Calculated properties

We ran r²SCAN on the rubidium thallium titanium oxide RbTlTiO<sub>3</sub> (Cmcm, #63) and found that its ΔE(VB1–VB2) is 0.00 eV.